clean Si(001)-2×1, reaction BH3(g) → BH2* + H* (dissociative adsorption) at neighbouring atoms of two dimers in one row (bare Si and bare Si), 2.36 nm² cell by r2SCAN+rVV10 (remark: the path was followed in a higher electronic state) => zero-point correction to ΔE_rxn, from the separated reactants to the product 0.08 eV